Computed values

r²SCAN+rVV10 run on Ni₂Ga₂Se₅ in P3̄m1, no. 164 (remark: without LO-TO splitting) finished: ω_max(Γ) = 308 1/cm
DFT-PBEsol run on In5P3As2 in C2 (remark: without LO-TO splitting) finished: ω_max(Γ) = 326 1/cm
MACE-MPA-0 (machine-learned potential) run on Ti₂Ir₂Zn in P4/mbm, no. 127 (remark: without LO-TO splitting) finished: ω_max(Γ) = 276 1/cm
MACE-MPA-0 (machine-learned potential) run on In₆NP₄As in P3m1, no. 156 (remark: without LO-TO splitting) finished: ω_max(Γ) = 506 1/cm
DFT-PBEsol run on Hf₂FeAl in P4/mmm, no. 123 (remark: without LO-TO splitting) finished: ω_max(Γ) = 278 1/cm
WC run on cubic TaC (remark: without LO-TO splitting) finished: ω_max(Γ) = 554 1/cm
DFT-PBEsol run on orthorhombic In₂W₃O₁₂, +1.5% biaxial strain parallel to (001) (remark: without LO-TO splitting) finished: ω_max(Γ) = 1011 1/cm
DFT-HSE06 run on Pb₃C in Cmme, no. 67 (remark: without LO-TO splitting) finished: ω_max(Γ) = 565 1/cm
PET-MAD-S 1.6 (machine-learned potential) run on B2 HfRu in Pm3̄m, no. 221, ε_[111] = +1.5%, uniaxial (remark: without LO-TO splitting) finished: ω_max(Γ) = 157 1/cm
DFT (LDA) run on TaAu in Cmme (remark: without LO-TO splitting) finished: ω_max(Γ) = 195 1/cm
DFT-PBEsol run on Li₃GaTe₄ in I4̄2m, no. 121 (remark: without LO-TO splitting) finished: ω_max(Γ) = 432 1/cm
MACE-MPA-0 (machine-learned potential) run on Fe₃Co₃Pt₂ in Pmm2, no. 25 (remark: without LO-TO splitting) finished: ω_max(Γ) = 298 1/cm